formula & space group & method & low-frequency dielectric constant & measured \\
\hline
NaMg(SO4)F & C2/c & DFT (r2SCAN) & 9 & - \\
K$_{2}$Mo$_{3}$O$_{10}$ & C2/c & DFT (r2SCAN) & 9 & static permittivity = 5.6 (ceramic, microwave frequency, sintered at 520 °C) \\
marcasite-type RuTe2 & Pnnm & DFT (r2SCAN) & 24 & - \\
BaCo$_{2}$(AsO$_{4}$)$_{2}$ & R$\bar{3}$ & r2SCAN+U and HSE06 & 11 & - \\
Ba$_{3}$Y(BO$_{3}$)$_{3}$ & R$\bar{3}$ & DFT (r2SCAN) & 11 & - \\
Ba$_{4}$Sb$_{2}$O$_{9}$ & P6$_{3}$/m & DFT (r2SCAN) & 15 & - \\
Ag$_{2}$MnGeS$_{4}$ & I$\bar{4}$ & r2SCAN and HSE06 & 8 & - \\
ordered Cd$_{0.5}$Zn$_{0.5}$Te & R3m & r2SCAN and r2SCAN+rVV10 & 11 & - \\